Crystal	Space group	Case	Method	Remark	Resonant frequency of phonon–defect scattering [THz]
4H-SiC	P63mc	Ni on Si's site, 4H polytype, hexagonal (h) Si site, charge -1, 3 unpaired electrons	HSE06 (partly with r2SCAN force constants) + T-matrix	not checked against measurements; the defect's scattering is probably a little low; a weak resonance can come from the cell's size; leaves out scattering by the defect's spin or reorientation; from a small supercell, whose images affect the defect strongly	6.1
diamond (C)	-	substitutional Se, q = +2	PBEsol (partly with r2SCAN force constants) + T-matrix	not checked against measurements; from a small supercell, whose images affect the defect strongly	8.5